Calculated properties

Formula; Space group; Case; Functional; Remark; Result
Ag at an Zr site in a-Ru50Zr50; -; site-averaged; RPBE on r²SCAN geometries; "not checked against measurements; a learned potential made the glass; only 1 site gave a value"; substitution energy (against bulk Ag and bulk Zr) 1.72 eV
rutile TiO2 with 1 Lu for Ti and 1 Ta for Ti in 16 formula units; -; lowest arrangement found, stress-free, space group Cm, the ideal rutile cell's axes a ≤ b; r²SCAN+rVV10; "not checked against measurements; the rutile cell can't hold a distortion that may lower it; functionals disagree on how polar it is; undoped rutile TiO2 comes out much too soft; includes local shifts around the defects"; "mean polar displacement of Ti along a 0.006 Å; mean polar displacement of Ti along b 0.006 Å; mean polar displacement of Ti along c 0.033 Å"
amorphous indium zinc oxide with an atomic In:Zn ratio of 2:1; -; "In atom (bonded to 5 O; to 6 O without the defect; 3.23 Å from the defect) at interstitial H (charge -1; as H on metal; nearest metals In at 1.8 Å, In at 1.9 Å, Zn at 2.9 Å, In at 3.0 Å and In at 3.2 Å)"; r2SCAN; "such values missed their lab check, which had only other elements; a learned potential made the glass; usually not the lowest form at this charge"; "quadrupole coupling C_Q of ¹¹⁵In -261 MHz; field-gradient asymmetry η 0.18"
cubic Y2O3; Ia-3; Al–Zr defect pair (Al_Y–Zr_Y), charge 0, spin 1/2, on the Y site with 6 O at a mean 2.28 Å and the Y site with 6 O at a mean 2.28 Å, about C1 symmetry, nucleus: Y with 6 O at 2.22 to 2.46 Å, 3.79 Å from the atom with the most spin; PBEsol on HSE06 geometries; "hardly checked against measurements for such a metal; the orbital term is left out, and may be large; the isotropic part lacks core polarization"; "isotropic ⁸⁹Y hyperfine coupling a -44.7 MHz; axial ⁸⁹Y hyperfine coupling b (A∥ = a + 2b) -3.75 MHz"
a 2-atom Re cluster on α-cristobalite SiO2(101) with 4.9 single silanols per nm²; -; lowest form found, unreacted with the surface; rev-vdW-DF2; "the same calculation in r2SCAN+rVV10 missed its lab check; rests on an intact structure that is metastable against reacting with the surface"; "binding energy per atom against isolated adatoms (positive if bound) 2.35 eV; energy to detach one atom as an isolated adatom 4.69 eV; energy per atom relative to the bulk metal 5.47 eV; binding energy per atom against free atoms (positive if bound) 2.61 eV"
Ni-site Cu at the commensurate NiAl(110)/TaN(0001) heterointerface, with TaN in the WC structure type and Ta-terminated; -; one impurity atom per 1.51 nm², near-coincidence match of 13:20 surface cells, in-plane rotation 16.1°, misfit accommodated by straining TaN 1.5% and -0.6%; r2SCAN; "not checked against measurements; an idealized interface, with no sites tried inside the TaN; the host has moments that may be an artifact; the conductor would break within itself first"; free-surface segregation energy from a substitutional site in bulk NiAl (negative if bound) (solute on the TaN fracture surface) 0.21 eV
glassy Ga2O3; -; "Ga atom (bonded to 4 O; 2.32 Å from the defect) at interstitial H (charge -1; as H on metal; nearest metals Ga at 1.6 Å, Ga at 2.3 Å, Ga at 3.0 Å, Ga at 3.1 Å and Ga at 3.2 Å)"; HSE06 on r²SCAN geometries; "such values missed their lab check; a learned potential made the glass; usually not the lowest form at this charge"; quadrupole coupling C_Q of ⁷¹Ga -18.8 MHz
c-Si; -; C–S defect pair (C_Si–S_Si), spin state with total moment 1 μB for defect charge +1 and 0 μB for defect charge 0; r²SCAN + one-dimensional multiphonon theory with HSE06 coupling; "other routes probably dominate; such values missed their lab check badly, and real capture can be far faster"; direct multiphonon capture cross-section at 300 K (electron capture at charge +1) 7.5e-20 cm²
monoclinic HfO2(001) film on an amorphous SiO2 substrate; -; "Hf atom (bonded to 5 O at 1.93 to 2.28 Å; 2.0 Å from the defect's centre; 1.2 Å into the monoclinic HfO2 from the interface) at an O vacancy (charge 0; 2.5 Å into the monoclinic HfO2 from the interface) in a stack"; PBEsol ΔSCF on HSE06 geometries; "atoms' shifts narrowly missed their lab check; one small model of the interface; the frozen core made Hf's shifts 21% too large in test molecules"; "core-level Hf 4f binding-energy shift (relative to the mean line inside the monoclinic HfO2 without the defect) -0.61 eV; initial-state part of the Hf 4f shift (relative to the mean line inside the monoclinic HfO2 without the defect) -0.34 eV; final-state (screening) part of the Hf 4f shift (relative to the mean line inside the monoclinic HfO2 without the defect) -0.27 eV"
clean Si0.25Ge0.75(001)-2×1; -; "band of the wag of SiH2 bonded to C and Si (mixed with the rock of CH3 bonded to Si; Si-C stretch of CH3 bonded to Si; one mode per cell) at the reacting site after the step SiH3CH3(g) → SiH2CH3* + H* (at the two atoms of one dimer (bare Si and bare Si)), in-plane cell area of 2.5 nm²"; r²SCAN+rVV10; the product may have lower forms; "harmonic wavenumber 677 cm-1; harmonic wavenumber with D in place of H 502 cm-1"
LaAlO3 with an amorphous structure; -; one He atom, at one cell's bottleneck, in a ring of 2 Al, 2 La and 4 O atoms, centred 1.83 Å from the nearest atom of the undisturbed glass, closest contact He to O 2.09 Å; r²SCAN+rVV10; "a learned potential made the glass; the top is approximate, as no saddle converged"; "length of the hop over the barrier 3.4 Å; largest net move of an atom of the glass in the hop over the barrier 0.4 Å; barrier of that single hop from its shallower side (at coarser settings) 0.64 eV; barrier of that single hop from its deeper side (at coarser settings) 0.73 eV"
α-Al2O3(0001), hydroxylated, 15.3 bridging OH groups/nm²; -; "reaction O-H* + [Cu(iPr-amd)]2 → O-Cu2(iPr-amd)* + HiPr-amd (first ligand exchange; iPr-amd = N,N'-diisopropylacetamidinato), A = 1.37 nm² per surface cell"; r²SCAN+rVV10; not checked against measurements; "adsorption energy before reaction (negative if bound) -1.67 eV; reaction energy (from the separated reactants to the separated products) 0.02 eV; reaction energy (from the separated reactants to the separated products, at the best site found) -0.06 eV; reaction energy (from the separated reactants to the adsorbed products, before desorption) -0.48 eV; desorption energy of the gaseous product 0.50 eV"
monoclinic ZrO2; P21/c; C on O's site next to Ti on Zr's site, in its lowest form at each charge; HSE06; not checked against measurements; "lowest principal value of the elastic dipole (positive if it expands the crystal) (charge +4, Fermi level at the valence band top) 2.2 eV; middle principal value of the elastic dipole (positive if it expands the crystal) (charge +4, Fermi level at the valence band top) 17.6 eV; highest principal value of the elastic dipole (positive if it expands the crystal) (charge +4, Fermi level at the valence band top) 20.1 eV"
Zr adatom on Ni(100); -; -; transition-state theory on RPBE; "the same calculation in r2SCAN+rVV10 missed its lab check on barriers; the adatom is metastable, as it's lower once it enters or rearranges the surface"; "rate per path of hopping in the easiest direction (25 °C) 650 s⁻¹; rate per path of hopping in the easiest direction (100 °C) 53000 s⁻¹; rate per path of hopping in the easiest direction (250 °C) 8e+06 s⁻¹; rate per path of hopping in the easiest direction (400 °C) 1.3e+08 s⁻¹"
monoclinic HfO2; P21/c; Ti–Y defect pair (Ti_Hf–Y_Hf), charge 0, spin 1/2, about C1 symmetry, nucleus: Hf with 7 O at 2.00 to 2.30 Å, 2.17 Å from the atom with the most spin; HSE06; "a lower, rearranged state exists; the isotropic part lacks core polarization"; "principal ¹⁷⁷Hf hyperfine value (smallest in size) -18.4 MHz; principal ¹⁷⁷Hf hyperfine value (middle in size) -20.5 MHz; principal ¹⁷⁷Hf hyperfine value (largest in size) -21.4 MHz"
Ru(PF3)3(ads) → Ru(PF3)2(ads) + PF3(ads) on mixed-terminated (Al/Ru) RuAl(110); -; -; harmonic transition-state theory on optB88-vdW//rev-vdW-DF2; "the same calculation in rev-vdW-DF2 missed its lab check on barriers; a pose with a barely broken bond is lower"; log10 of the backward rate constant in s⁻¹ (300 °C, per site at unit coverages) 6.2
NbSi2; P6222; isolated 1.1 nm thick (0001) slab, 5-atomic-layer-thick film; PBEsol on rescaled r²SCAN geometries; -; density of states at the Fermi level 0.912 states/(eV atom)
the gas-phase ligand exchange MoI4 + SiH3N(CH3)2 → Mo(N(CH3)2)I3 + SiH3I; -; -; PBE0-D3(BJ)//ωB97X-D3(BJ); not checked against measurements; activation enthalpy at 298 K (from separated reactants, triplet path) 15.4 kJ/mol
zinc blende InP; -; O interstitial defect, defect charge 0, near-Cs geometry, strictly C1; HSE06 at r²SCAN's lattice; the defect has a further local mode, which wasn't calculated; bond length O-P (at the defect, 64-site cell, one k-point) 1.577 Å
c-BN; -; Be–Be defect pair (Be_B–Be_B), charge -1, spin 1/2, about C2v symmetry, nucleus: B with 4 N at 1.49 to 1.58 Å, 1.49 Å from the atom with the most spin, mean of 2 alike; PBEsol on HSE06 geometries; -; "isotropic ¹¹B hyperfine coupling a -8.49 MHz; axial ¹¹B hyperfine coupling b (A∥ = a + 2b) 1.04 MHz; quadrupole coupling eQVzz/h of ¹¹B -0.72 MHz; net spin on the atom (in its Voronoi cell) 0.000 electrons"
regular Si atom (as a self-trapping site) near the interface of SiO2 on the polar faces of 4H-SiC (model 3); -; 1.9 Å into the amorphous SiO2 from interface 2, the C face, (000-1), of 4H-SiC against SiO2, at a site bonded to 4 O, Fermi level at the VBM of 4H-SiC; HISS; "one site in one model; not checked against measurements"; formation energy from the neutral site as built (charge 0) 0.00 eV
SnCu3; Pmmn; D0ₐ-type (b < c < a), uniaxial tensile stress along [100]; PBEsol; the same calculation in r2SCAN missed its lab check; ideal tensile strength (first peak of the true stress) 6.16 GPa
Mo(110)/a-Al2O3/Mo(110) (+6.2 O/nm²); -; "Mo atom (bonded to 1 H at 1.85 Å and 10 Mo at 2.62 to 3.16 Å; bonded to the added H; 2.0 Å into the electrode from the electrode's outer plane) at interstitial H (3.3 Å into the electrode from the electrode's outer plane) in a stack"; r2SCAN; "one small model of the interface; the stack has a lower, rebuilt form"; Bader charge of Mo (ground state) 0.12 e
W; Pm-3n; P trapped at a vacancy, the lowest of the inequivalent W sites, vacancies in equilibrium, under 1 bar each of PH3 and H2, if no compound forms; r²SCAN+rVV10 on rescaled r²SCAN geometries; "not checked against measurements; beyond the dilute limit, so only a formal value"; log10 of the solubility in P atoms per host atom (800 °C) -1.9